{"compound": "TiZr2GeO8", "space_group": "Cm, no. 8", "system": "biaxially strained by +1% in the (100) plane", "method": "DFT (PBEsol)", "electron band mass [m_0]": 1.44}